DFT results

| compound | symmetry | functional | result |
|---|---|---|---|
| Zr3Ru | I-42m, No. 121 | DFT (r2SCAN) | volume 21 Å³/atom |
| NaNbO2 | P6_3/mmc, No. 194 | DFT (r2SCAN) | density 5.64 g/cm³; energy above competing phases -88 meV/atom; cohesive energy 5.76 eV/atom |